Simulation summary

Task: estimate the r2SCAN + SOC result for free holes in Cs₂Hg₃Ge₂S₈ (No. 2).
Answer: S (300 K, doping 1e+18 cm⁻³) 618 μV K⁻¹, S (300 K, doping 1e+19 cm⁻³) 421 μV K⁻¹, S (300 K, doping 1e+20 cm⁻³) 236 μV K⁻¹ and S (300 K, doping 1e+21 cm⁻³) 93 μV K⁻¹

Task: estimate the HSE06 + SOC result for free carriers (electrons) in BaAu₂P₄ (No. 70).
Answer: S (300 K, doping 1e+18 cm⁻³) -490 μV K⁻¹, S (300 K, doping 1e+19 cm⁻³) -301 μV K⁻¹, S (300 K, doping 1e+20 cm⁻³) -148 μV K⁻¹ and S (300 K, doping 1e+21 cm⁻³) -51 μV K⁻¹

Task: estimate the HSE06 + SOC result for free carriers (electrons) in ordered CaZr₀.₅Ti₀.₅O₃ (No. 14).
Answer: S (300 K, doping 1e+18 cm⁻³) -536 μV K⁻¹, S (300 K, doping 1e+19 cm⁻³) -345 μV K⁻¹, S (300 K, doping 1e+20 cm⁻³) -200 μV K⁻¹ and S (300 K, doping 1e+21 cm⁻³) -105 μV K⁻¹

Q: What does HSE06 give for free holes in SmN (No. 225)?
A: The S (300 K, doping 1e+18 cm⁻³) is 509 μV K⁻¹, the S (300 K, doping 1e+19 cm⁻³) is 313 μV K⁻¹, the S (300 K, doping 1e+20 cm⁻³) is 137 μV K⁻¹ and the S (300 K, doping 1e+21 cm⁻³) is 64 μV K⁻¹.

Task: estimate the r2SCAN + SOC result for holes in La2O2(SO4) (C2/c).
Answer: S (300 K, doping 1e+18 cm⁻³) 780 μV K⁻¹, S (300 K, doping 1e+19 cm⁻³) 582 μV K⁻¹, S (300 K, doping 1e+20 cm⁻³) 383 μV K⁻¹ and S (300 K, doping 1e+21 cm⁻³) 185 μV K⁻¹

Q: What does HSE06 + SOC give for free holes in MgGa₂SnO₆ (No. 146)?
A: The S (300 K, doping 1e+18 cm⁻³) is 730 μV K⁻¹, the S (300 K, doping 1e+19 cm⁻³) is 532 μV K⁻¹, the S (300 K, doping 1e+20 cm⁻³) is 336 μV K⁻¹ and the S (300 K, doping 1e+21 cm⁻³) is 154 μV K⁻¹.

Task: estimate the r2SCAN + SOC result for free carriers (electrons) in CuCd₂GaSe₄ (No. 121) (remark: The undoped crystal's own electrons and holes change the coefficient by 10 μV/K or more up to 10¹⁸ per cm³ at 900 K, and the second set's often at heavier doping and lower temperature too. Those values hang on the gap, and on giving electrons and holes the same relaxation time. r2SCAN usually makes a gap too narrow. HSE06 gives these bands a gap of 1.29 eV).
Answer: S (300 K, doping 1e+18 cm⁻³) -185 μV K⁻¹ and S (300 K, doping 1e+19 cm⁻³) -61 μV K⁻¹

Task: estimate the r2SCAN + SOC result for free carriers (electrons) in Cs₂SnSe₃ (No. 12).
Answer: S (300 K, doping 1e+18 cm⁻³) -582 μV K⁻¹, S (300 K, doping 1e+19 cm⁻³) -386 μV K⁻¹, S (300 K, doping 1e+20 cm⁻³) -204 μV K⁻¹ and S (300 K, doping 1e+21 cm⁻³) -70 μV K⁻¹